Calculated properties

Compound; Symmetry; Case; Theory; Remark; Result
Se vacancy with added 2 H near the interface of amorphous HfO2 on monolayer WSe2; -; 1.6 Å into the monolayer WSe2 from interface 1; HISS; "one site in one model; shallow levels aren't counted"; "charge state of lowest formation energy for EF at the WSe2 monolayer VBM 2 e; stable defect charge at EC − EF = 0 in 1L WSe2 -3 e"
reaction Co(EtCp)2* + H* → Co(EtCp)* + EtCpH* on Si-terminated CoSi2(111); -; EtCpH: 1-ethylcyclopentadiene; harmonic transition-state theory on optB88-vdW//rev-vdW-DF2; "the same calculation in rev-vdW-DF2 missed its lab check on barriers; the path may rise further; only an estimate, as no saddle converged"; "log10 k_fwd (s⁻¹ per site, unit coverages) at 200 °C -8.6; log10 k_fwd (s⁻¹ per site, unit coverages) at 300 °C -4.7; log10 k_fwd (s⁻¹ per site, unit coverages) at 400 °C -2.0; log10 of the reverse rate constant in s⁻¹ at 300 °C, per site at unit coverages -13.0"
germanium (space group Fd-3m) with a substitutional gallium concentration of 1.4×10²¹ atoms/cm³ (3.12 at.%); -; periodic array of neutral dopants, at the undoped r2SCAN lattice, no spin-orbit coupling, conduction band edge taken at L; HSE06 on r2SCAN geometries; not checked against measurements; "conduction valley offset ΔEΓ from the band edge (undoped host) -0.047 eV; Gamma-valley energy shift with respect to the CB edge due to doping 0.025 eV; position of the conduction band's Δ minimum (k = 0.81 ΓX) with respect to Ec before doping 0.323 eV; Δ-valley shift with respect to the CB edge due to doping (valley at 0.81 of Γ→X) -0.029 eV"
Al2O3(0001) (α phase, clean surface); -; "surface Al atom (bonded to 3 O, and to O of the adsorbate; 0.4 Å above the adsorbate-free surface's top heavy atom) beside reacted acetylacetone (enol) (split into C5H7O2 (on Al) and H (on O)), coverage 0.73 per nm²"; r2SCAN ΔSCF on r2SCAN+rVV10 geometries; other products may be lower; "Al 2p3/2 chemical shift referenced to the substrate's own Al 2p3/2 line -0.09 eV; initial-state Al 2p3/2 chemical shift referenced to the substrate signal -0.42 eV; Al 2p3/2 XPS shift due to final-state effects, measured from the substrate's own peak 0.33 eV"
SiCl4 adsorbed on fluorinated bixbyite In2O3(111) with 10.1 F per nm²; -; coverage 0.56 per nm², intact; r2SCAN+rVV10; "one of several forms of this termination; at best metastable, as a reacted form is lower in r2SCAN+rVV10; a bond of the surface opens"; "shortest bond from adsorbate Cl to surface In 2.61 angstrom; shortest bond from adsorbate Si to surface F 1.69 angstrom; largest change in Si–Cl bond distance upon adsorption 0.193 angstrom"
amorphous InGaZnO4; -; reaction Zn-O + HF → Zn-F + H-O of one molecule with one Zn-O bond, at one 1.97 Å bond picked as typical, with the attacked Zn bonded to 5 O, and the leaving O to 1 Ga, 1 Zn and 1 In at angles of 99° and 126° to the bond; r2SCAN on r2SCAN+rVV10 geometries; "the same calculation in r2SCAN+rVV10 missed its lab check on reaction energies; a learned potential made the glass; other bonds change too; the search is unsure in glasses with a metal; the molecule falls apart with no barrier; the attacked bond doesn't fully break; includes a lasting rearrangement of the glass"; E(product) − E(empty glass) − E(free molecule) 0.02 eV
amorphous RuO2 film on Ru(0001) bearing 3.8 OH/nm² (model of the native oxide on Ru); -; reaction O-H* + MoOCl4 → O-MoOCl3* + HCl, 1.57 nm² cell; optB88-vdW//r2SCAN+rVV10; "r2SCAN+rVV10 missed its lab check on barriers; its electronic state is in doubt; one patch of a glass that a learned potential made; other bonds change too"; ETS relative to the separated reactants -1.23 eV
gas-phase dissociation MoCl4(OiPr) → MoCl3(OiPr) + Cl; -; -; r2SCAN-D4//ωB97X-D3(BJ); not checked against measurements; bond dissociation energy D_0 2.63 eV
bare TiN(100); -; ordered monolayer of the carboxylic acid C3H6O2 (R-COOH → RCOO* + ½ H2, R = ethyl), 3.74 molecules per nm², 1 per cell; r2SCAN+rVV10 on rev-vdW-DF2 geometries; not checked against measurements; "monolayer formation energy per molecule from the uncoated substrate and the vapor (negative values favorable) -2.62 eV; substrate work function before coating 2.80 eV"
silicon-doped ZrO2, antipolar orthorhombic phase (Pbca), dopant concentration 18.8% of cation sites; -; stress-free, one quasi-random Zr26Si6O64 cell; HSE06 on r2SCAN+rVV10 geometries; not checked against measurements; calculated energy band gap (counting any defect levels) 5.1 eV
Co(CO) adsorbed on Co/Si-terminated CoSi(100) precovered with 9.4 SiCl per nm²; -; 1.17 nm² cell; r2SCAN+rVV10//rev-vdW-DF2; "the same calculation in rev-vdW-DF2 missed its lab check on clean surfaces; the layer rearranges into a higher form than its reference, and a lower one may exist; the energy of spin polarization is rev-vdW-DF2's; the slab's lower magnetic state isn't used"; weakening of adsorption relative to the clean surface (positive if weaker) 0.09 eV
gaseous N,N'-diisopropylformamidine (HiPr-fmd); -; "C atom (bonded to 3 H and C; the lower in binding energy of 2 such; one of 2 alike), isolated molecule"; RPBE ΔSCF on r2SCAN+rVV10 geometries; -; "vacuum-referenced C 1s core-level binding energy calibrated against one experimental peak 289.94 eV; XPS chemical shift of C 1s vs. C bonded to 4 H in CH4(g) -0.91 eV"
CH3C adsorbed on Al/Sc-terminated Al3Sc(111); -; 1.16 nm² cell; optB88-vdW//rev-vdW-DF2; "not checked against measurements; the surface itself rearranges; lies above a mixture of thinner and denser layers in rev-vdW-DF2"; ΔEf per adsorbate at 7.7 nm^-2 vs. CH4(g) and H2(g), mean 1.96 eV
bare (110) face of tungsten; -; "reaction [CH3O3S]* + Hf(NMe2)4 → NMe2* + [CH3O3S]Hf(NMe2)3* (Hf(NMe2)4 = tetrakis(dimethylamido)hafnium) at a full inhibitor layer of methanesulfonic acid (bound by MeSO3H → CH3SO3* + ½ H2; 6.1 per nm²), 1.48 nm² cell, gas at 10 Pa"; transition-state theory on r2SCAN+rVV10; "not checked against measurements; an inhibitor lifts off the surface, over an unknown barrier; from a constrained structure, not a true saddle; includes a rearrangement of the surface; the final products' energy is unknown; with estimated vibrations"; "log10 of the net turnover frequency in s⁻¹ at 150 °C, neglecting competing reactions -84.6; log10 of the net turnover frequency in s⁻¹ at 250 °C, neglecting competing reactions -69.7; log10 of the net turnover frequency in s⁻¹ at 350 °C, neglecting competing reactions -59.6"
monoclinic Mo3Y2Si4; P2_1/c; r2SCAN structure, axes c < a < b; hybrid DFT (HSE06); -; vF (Fermi-surface average) 2.98 ×10⁵ m/s
otherwise bare Si(001)-(2×1) strained −3.0% in plane; -; "reaction SiH2Cl* → SiHCl* + H* (decomposition of an adsorbed fragment; the group's H moves to a surface Si atom that is two bonds from its site, and its Si atom bonds to a surface Si atom that is two bonds from its site) at the two atoms of one dimer (Si-SiH2Cl and Si-Cl), 2.22 nm² cell"; rev-vdW-DF2//r2SCAN+rVV10; "not checked against measurements; a state with two lone dangling bonds may have a lower, spin-polarized form"; net energy change on reaction, ΔE -0.40 eV